Computed values

With PBEsol, we obtain for Cu1 H2 Na1 S2 (space group C2, no. 5) a lowest optical phonon frequency at Γ (imaginary shown as negative) of 76.07 cm^-1 and an average high-frequency dielectric constant of 3.686.
With PBE, we obtain for Ge3 Si1 (space group P-6m2, no. 187) (+2% uniaxial strain along [0001], other dimensions held) a lowest optical phonon frequency at Γ (imaginary shown as negative) of 51.63 cm^-1.
Calculations on AlNbO4 (space group I41/a) with MACE-MPA-0 (machine-learned potential) yield a lowest optical phonon frequency at Γ (imaginary shown as negative) of 156.6 cm^-1.
With Stillinger-Weber (force field), we obtain for Hg2 S1 Te6 Zn5 (space group R3m, no. 160) a lowest optical phonon frequency at Γ (imaginary shown as negative) of 21.55 cm^-1.
With r²SCAN+D3(BJ), we obtain for Bi1 Sb1 Se3 (space group R3m, no. 160) a lowest optical phonon frequency at Γ (imaginary shown as negative) of 45.58 cm^-1.
With SevenNet-l3i5 (machine-learned potential), we obtain for B1 Mg6 Si2 (space group P-62m, no. 189) a lowest optical phonon frequency at Γ (imaginary shown as negative) of 130.5 cm^-1.
With PBEsol, we obtain for HfSn2TiO8 (space group C2/m) a lowest optical phonon frequency at Γ (imaginary shown as negative) of 95.04 cm^-1, an average high-frequency dielectric constant of 5.128 and a static refractive index n(0) averaged over directions of 2.265.
Calculations on Mo1 S4 Ta1 (space group P-6m2, no. 187) (-0.5% biaxial strain in the (0001) plane) with PBE+D3(BJ) yield a lowest optical phonon frequency at Γ (imaginary shown as negative) of 27.71 cm^-1.
Calculations on As1 In6 P4 Sb1 (space group Cm, no. 8) with r2SCAN yield a lowest optical phonon frequency at Γ (imaginary shown as negative) of 47.56 cm^-1.
Calculations on alpha-Al2O3 (space group R-3c) (at 15 GPa) with LDA yield a lowest optical phonon frequency at Γ (imaginary shown as negative) of 333.6 cm^-1.
With SevenNet-l3i5 (machine-learned potential), we obtain for B2 Co1 Mn1 (space group Amm2, no. 38) a lowest optical phonon frequency at Γ (imaginary shown as negative) of 190.1 cm^-1.
With LDA, we obtain for O4 Si1 Ti1 (space group Cmmm, no. 65) (-3% biaxial strain in the (001) plane) a lowest optical phonon frequency at Γ (imaginary shown as negative) of 119.0 cm^-1.
Calculations on Mo1 Pt1 (space group P-6m2, no. 187) (-2% biaxial strain in the (0001) plane) with MEAM (force field) yield a lowest optical phonon frequency at Γ (imaginary shown as negative) of 85.80 cm^-1.
Calculations on F6 Pb1 Sn1 Tl2 (space group P4/mmm, no. 123) with SevenNet-0 (machine-learned potential) yield a lowest optical phonon frequency at Γ (imaginary shown as negative) of -135.2 cm^-1.
With r2SCAN, we obtain for Hg1 S2 Se2 Zn3 (space group P3m1, no. 156) a lowest optical phonon frequency at Γ (imaginary shown as negative) of 28.22 cm^-1.
With PET-OMat-S (machine-learned potential), we obtain for Sn1 Zr3 (space group Fm-3m, no. 225) (on the lattice of Ti3Sn) a lowest optical phonon frequency at Γ (imaginary shown as negative) of 168.4 cm^-1.
Calculations on C2 Pt1 Rb2 (space group P-3m1, no. 164) (on the lattice of K2PtC2) with PBE yield a lowest optical phonon frequency at Γ (imaginary shown as negative) of 43.94 cm^-1.
Calculations on Ge2SSe (space group Pmn21) with rev-vdW-DF2 yield a lowest optical phonon frequency at Γ (imaginary shown as negative) of 34.96 cm^-1.
With PBEsol, we obtain for Ge1 N8 Si5 (space group R-3m, no. 166) (+0.75% biaxial strain in the (0001) plane) a lowest optical phonon frequency at Γ (imaginary shown as negative) of 215.5 cm^-1, an average high-frequency dielectric constant of 5.602, a static refractive index n(0) averaged over directions of 2.367 and a birefringence n_∥ − n_⊥ relative to the optic axis of 0.012.
Calculations on Al1 In1 P1 Sb1 (space group R3m, no. 160) (-1% biaxial strain in the (0001) plane) with PBEsol yield a lowest optical phonon frequency at Γ (imaginary shown as negative) of 48.58 cm^-1.
With PBEsol, we obtain for Nb1 Ta1 Te8 (space group P422, no. 89) a lowest optical phonon frequency at Γ (imaginary shown as negative) of 56.07 cm^-1.
Calculations on InGaSe2 (space group R3m) with PBE+D3(BJ) yield a lowest optical phonon frequency at Γ (imaginary shown as negative) of 44.25 cm^-1.
Calculations on Hg1 Se1 Te1 Zn1 (space group R3m, no. 160) (on the lattice of CdZnSeTe) with MACE-MPA-0+D3(BJ) (machine-learned potential) yield a lowest optical phonon frequency at Γ (imaginary shown as negative) of 24.88 cm^-1.
With PET-OMAD-S (machine-learned potential), we obtain for Hf2 Pb1 S6 W2 (space group P4/mmm, no. 123) a lowest optical phonon frequency at Γ (imaginary shown as negative) of -71.28 cm^-1.
With PBEsol, we obtain for Ge1 O4 Si1 (space group Cmmm, no. 65) a lowest optical phonon frequency at Γ (imaginary shown as negative) of 181.6 cm^-1.
With PET-MAD-S 1.6 (machine-learned potential), we obtain for GaAlAsSb (space group R3m) (at 1 GPa) a lowest optical phonon frequency at Γ (imaginary shown as negative) of 58.92 cm^-1.
Calculations on Ga1 In1 S1 Se1 (space group P-6m2, no. 187) (-1% uniaxial strain along [1-100]) with PBE+D3(BJ) yield a lowest optical phonon frequency at Γ (imaginary shown as negative) of 17.00 cm^-1.
Calculations on Co1 Sn1 (space group P63/mmc, no. 194) with PBE yield a lowest optical phonon frequency at Γ (imaginary shown as negative) of 133.7 cm^-1.
With PET-MAD-S 1.6 (machine-learned potential), we obtain for Pd1 Pt3 Si4 Ti4 (space group P-43m, no. 215) a lowest optical phonon frequency at Γ (imaginary shown as negative) of 112.7 cm^-1.
Calculations on L12-ordered CrPt3 with PBEsol yield a lowest optical phonon frequency at Γ (imaginary shown as negative) of 124.4 cm^-1.
With PBEsol, we obtain for inverse Heusler Mn2CoAl (+1.6% biaxial strain in the (001) plane) (remark: doubtful) a lowest optical phonon frequency at Γ (imaginary shown as negative) of 245.1 cm^-1.
With rigid-ion Morse (force field), we obtain for Ruddlesden-Popper Sr2SnO4 (space group I4/mmm, no. 139) (+1.2% biaxial strain in the (100) plane) a lowest optical phonon frequency at Γ (imaginary shown as negative) of 85.25 cm^-1.